When MgSnHg2S4 (Cm) is calculated with DFT (r2SCAN), the lowest optical phonon frequency at Γ (imaginary shown as negative) is 24.63 cm^-1.

When KSnGaF6 (potassium tin gallium fluoride) (P312) is calculated with DFT (r2SCAN), the lowest optical phonon frequency at Γ (imaginary shown as negative) is -81.22 cm^-1, the ⟨ε_∞⟩ is 2.567, the polarization-averaged long-wavelength refractive index is 1.602 and the optical anisotropy Δn (n_e − n_o) is -0.009.

When CaNNbO2 (P4mm) is calculated with MACE-MPA-0 (machine-learned potential), the lowest optical phonon frequency at Γ (imaginary shown as negative) is 130.9 cm^-1.

We ran DFT (r2SCAN) on lead(IV) oxide (PbO2) (C2/m) (uniaxial [010] strain of +1%) and found that its lowest optical phonon frequency at Γ (imaginary shown as negative) is 76.08 cm^-1.

When Pd2AgZn intermetallic (Fm-3m) is calculated with BEEF-vdW, the lowest optical phonon frequency at Γ (imaginary shown as negative) is 125.8 cm^-1.

We ran r²SCAN+D3(BJ) on thiophosphoryl trifluoride (PSF3) (Pmn2_1) and found that its lowest optical phonon frequency at Γ (imaginary shown as negative) is 45.10 cm^-1.

When CN3V4 (Cmm2) is calculated with DFT-PBEsol, the lowest optical phonon frequency at Γ (imaginary shown as negative) is 275.9 cm^-1, the electron-phonon coupling parameter is 0.282 and the average distance an electron travels between collisions at 300 K is 5.316 nm.

We ran DFT-PBEsol on SrLa2TiO6 (strontium lanthanum titanium oxide) (R-3) and found that its lowest optical phonon frequency at Γ (imaginary shown as negative) is 111.0 cm^-1, its ⟨ε_∞⟩ is 5.061, its κ_l,avg (300 K) is 2.352 W/(m K), its κ_L (⊥ c, 300 K) is 2.423 W/(m K), its lattice thermal conductivity in the c direction at 300 K is 2.210 W/(m K) and its mean κ_lat of the monoisotopic crystal at T = 300 K is 2.352 W/(m K).